Computed values

r²SCAN-L gives TiIr2 (Fd-3m) a density of states within about 0.4 eV of the Fermi energy of 1.261 states/eV per atom.